W$_{7}$TaN$_{8}$ (space group No. 6) was studied in LDA, where its D(E) averaged from about 0.4 eV below to about 0.4 eV above E$_{F}$ equals 0.468 states/eV per atom.